First-principles data

* orthorhombic W2AuPd3 (space group #25): r²SCAN+D3(BJ)+SOC V/N 15.0 Å^3/atom
* monoclinic KSePS (space group #9): DFT (PBEsol) electron effective mass 0.92 mₑ
* GaAl2P3 (space group I-4m2), -1% biaxial strain in the (001) plane: r2SCAN meta-GGA theoretical minimum direct band gap 2.223 eV
* cubic Sr2ScNbO6 (space group #225): optB88-vdW formation enthalpy -3.54 eV per atom